First-principles data

compound	case	method	remark	initial-state average ICOHP of the back bonds to O left unbroken, for surface Hf that gains 1 added F neighbors [eV]	avg. ICOHP (Hf–O back bonds, intact), after modification, surface Hf bound to 1 added F [eV]
rearranged m-HfO2(001) slab with HF adsorbed on the bare surface at an areal density of 2.8 nm⁻²	1.05 nm² cell	r2SCAN+rVV10	a rebuilt layer, which a real surface needn't reach; from a provisional projection	-5.15	-4.58